First-principles data

- TiTaRu2 (P4/mmm, #123), biaxially strained by -1% in the (001) plane: PET-MAD-S 1.6 (machine-learned potential) E_strained − E_unstrained 2.205 meV per atom, average in-plane stress (tensile positive) -2.204 GPa
- manganese chromite (F-43m, #216), biaxially strained by -1% in the (001) plane: rigid-ion Morse (force field) E_strained − E_unstrained 1.211 meV per atom, average in-plane stress (tensile positive) -1.785 GPa
- Au3InSb (P2/m, #10), -3% [001] uniaxial strain: DFT-PBEsol (remark: doubtful) E_strained − E_unstrained 3.657 meV per atom
- VTa2NbO8 (Cmmm, #65), biaxially strained by -3% in the (010) plane, cell otherwise fixed: CHGNet 0.3.0 (machine-learned potential) E_strained − E_unstrained 35.20 meV per atom, average in-plane stress (tensile positive) -17.41 GPa
- In6WO12 (R-3, #148), -1% [1-100] uniaxial strain: DFT-r2SCAN E_strained − E_unstrained 0.688 meV per atom, uniaxial stress σ (positive in tension) -1.581 GPa
- HfZr2TiN4 (Pmm2, #25), -0.75% [100] uniaxial strain: PET-MAD-S 1.6 (machine-learned potential) E_strained − E_unstrained 0.598 meV per atom, uniaxial stress σ (positive in tension) -2.244 GPa
- A15 Mo3Ir, biaxially strained by +1.5% in the (110) plane: PET-OMat-S (machine-learned potential) E_strained − E_unstrained 7.133 meV per atom, average in-plane stress (tensile positive) 4.817 GPa
- In2Ga2AlP5 (R3m), -3.6% biaxial strain in the (0001) plane, other dimensions held: GFN1-xTB (tight binding) E_strained − E_unstrained 34.00 meV per atom, average in-plane stress (tensile positive) -6.972 GPa
- In2Au2O3S3 (C2), -1% biaxial strain in the (100) plane: DFT-PBEsol E_strained − E_unstrained 0.941 meV per atom, average in-plane stress (tensile positive) -0.747 GPa
- Ge3Si3N8 (Pm), +1.6% biaxial strain in the (010) plane: DFT-PBEsol E_strained − E_unstrained 8.295 meV per atom, average in-plane stress (tensile positive) 7.358 GPa
- CaMg2Sb2 (P-3m1), +1.2% uniaxial strain along [1-100]: MACE-MPA-0+D3(BJ) (machine-learned potential) E_strained − E_unstrained 0.783 meV per atom, uniaxial stress σ (positive in tension) 0.755 GPa
- Ge2SSe, free-standing 2D crystal, +2% equibiaxial in-plane strain: WC E_strained − E_unstrained 6.493 meV per atom, average in-plane stress (tensile positive) 1.196 N/m
- orthorhombic perovskite magnesium metagermanate, biaxially strained by +1% in the (001) plane, cell otherwise fixed: DFT-PBEsol E_strained − E_unstrained 2.490 meV per atom, average in-plane stress (tensile positive) 4.737 GPa
- tantalum(V) oxide (Cmmm, #65), biaxially strained by +1.2% in the (010) plane: PET-MAD-S 1.6 (machine-learned potential) E_strained − E_unstrained 6.201 meV per atom, average in-plane stress (tensile positive) 5.793 GPa
- Ti4CN3 (Cmmm), +0.8% biaxial strain in the (010) plane: PET-OMat-S (machine-learned potential) E_strained − E_unstrained 2.190 meV per atom, average in-plane stress (tensile positive) 4.385 GPa
- Ba2PbSn3O9 (P4/mmm), +3% uniaxial strain along [100], other dimensions held: MACE-MPA-0 (machine-learned potential) E_strained − E_unstrained 8.872 meV per atom, uniaxial stress σ (positive in tension) 6.217 GPa